Calculations on randomly placed In atoms on Ta sites in Ta (Im-3m) (3.0 per 100 lattice sites) with PBEsol yield a shortest In–In distance of 2.98 Å, a smallest separation between any indium atom and its nearest tantalum neighbour of 2.88 Å and a shortest Ta–Ta distance of 2.73 Å.